PBE0-D3(BJ)//ωB97X-D3(BJ) run on gas-phase dissociative electron attachment e⁻ + Sn(vinyl)4 → Sn(vinyl)3 + C2H3⁻ (remark: not checked against measurements) finished: thermodynamic threshold energy at 0 K = 2.61 eV
r2SCAN-D4//ωB97X-D3(BJ) run on the gas-phase dissociative electron attachment e⁻ + SiH(OEt) → SiH⁻ + OEt (remark: not checked against measurements; a structure keeps a stray imaginary mode) finished: thermodynamic threshold energy at 0 K = 2.92 eV
ωB97M-V//ωB97X-D3(BJ) run on electron-impact fragmentation of CHF=CH gas into the cation CHFC⁺ and the atomic anion H⁻, parent molecule: 2-fluorovinyl radical (remark: not checked against measurements) finished: thermodynamic threshold energy at 0 K = 14.13 eV
CCSD(T)//ωB97X-D3(BJ) run on gas-phase ion-pair formation e⁻ + GaMe2(nPr) → GaMe(nPr)⁺ + CH3⁻ + e⁻ (remark: not checked against measurements) finished: thermodynamic threshold energy at 0 K = 9.00 eV
r2SCAN-D4//ωB97X-D3(BJ) run on Br⁻ formation from gaseous NCl₂Br by electron-induced ion-pair dissociation, leaving NCl₂⁺ (remark: not checked against measurements) finished: thermodynamic threshold energy at 0 K = 7.63 eV
CCSD(T)//ωB97X-D3(BJ) run on gas-phase dissociative ionization e⁻ + CH2=NH → CH2⁺ + NH + 2 e⁻, parent molecule: methanimine finished: thermodynamic threshold energy at 0 K = 17.02 eV
PBE0-D3(BJ)//ωB97X-D3(BJ) run on Cl⁻ formation from gaseous HfCl₄(AsH₃) by electron-induced ion-pair dissociation, leaving HfCl₃(AsH₃)⁺ (remark: not checked against measurements) finished: thermodynamic threshold energy at 0 K = 7.66 eV
B2GP-PLYP-D3(BJ)//ωB97X-D3(BJ) run on gas-phase dissociative electron attachment e⁻ + SeEtF → SeF⁻ + C2H5 (remark: not checked against measurements) finished: thermodynamic threshold energy at 0 K = 0.44 eV
B2GP-PLYP-D3(BJ)//ωB97X-D3(BJ) run on gas-phase dissociative electron attachment e⁻ + SiF4(PMe3) → SiF4⁻ + PMe3 (remark: not checked against measurements) finished: thermodynamic threshold energy at 0 K = 0.60 eV
r2SCAN-D4//ωB97X-D3(BJ) run on electron-induced dipolar dissociation of gaseous P(OH)₃ into P(OH)₂⁺ and OH⁻ (remark: not checked against measurements) finished: thermodynamic threshold energy at 0 K = 9.96 eV
r2SCAN-D4//ωB97X-D3(BJ) run on the gas-phase ion-pair formation e⁻ + Si(NEt2)(OMe)2 → Si(NEt2)(OMe)⁺ + OCH3⁻ + e⁻ (remark: not checked against measurements) finished: thermodynamic threshold energy at 0 K = 8.97 eV
r2SCAN-D4//ωB97X-D3(BJ) run on the gas-phase ion-pair formation e⁻ + MgCp(SH) → Mg(SH)⁺ + Cp⁻ + e⁻ (remark: not checked against measurements) finished: thermodynamic threshold energy at 0 K = 9.11 eV
ωB97M-V//ωB97X-D3(BJ) run on gas-phase ion-pair formation e⁻ + CoCl2(py) → CoCl2⁻ + pyridine⁺ + e⁻, py: pyridine (remark: not checked against measurements) finished: thermodynamic threshold energy at 0 K = 7.88 eV
ωB97M-V//ωB97X-D3(BJ) run on gas-phase dissociative electron attachment e⁻ + HiPr-amd → iPr-amd⁻ + H, parent molecule: N,N'-diisopropylacetamidine (remark: not checked against measurements) finished: thermodynamic threshold energy at 0 K = 2.17 eV
ωB97M-V//ωB97X-D3(BJ) run on O⁻ formation from gaseous MnOBr by electron-induced ion-pair dissociation, leaving MnBr⁺ (remark: not checked against measurements; spin-contaminated) finished: thermodynamic threshold energy at 0 K = 10.23 eV
PBE0-D3(BJ)//ωB97X-D3(BJ) run on polar dissociation of an isolated C₂N₂ molecule to NCC⁻ and N⁺ by electron impact, parent molecule: cyanogen (remark: not checked against measurements) finished: thermodynamic threshold energy at 0 K = 20.34 eV